First-principles data

Task: estimate the r2SCAN result for CrMg2SrN4 [Pmn2_1].
Answer: splitting of the top two valence bands 0.04 eV

Q: What does r2SCAN give for TaSrNa5P4 [Cc]?
A: The splitting of the top two valence bands is 0.00 eV.

Task: estimate the r2SCAN+rVV10 result for Cs3Li2ScBr8 [P-3m1].
Answer: splitting of the top two valence bands 0.00 eV

Task: estimate the r2SCAN+rVV10 result for CsTlO [C2/m].
Answer: splitting of the top two valence bands 0.57 eV

Task: estimate the r2SCAN+rVV10 result for GaTeS3 [P2_1/c].
Answer: splitting of the top two valence bands 0.00 eV

Q: What does r2SCAN+rVV10 give for KNb2PS10 [Pca21]?
A: The splitting of the top two valence bands is 0.00 eV.

Q: What does r2SCAN+rVV10 give for Ba6N3ClF2 [P-3m1]?
A: The splitting of the top two valence bands is 0.02 eV.

Q: What does r2SCAN give for PaON [Pnma]?
A: The splitting of the top two valence bands is 0.00 eV.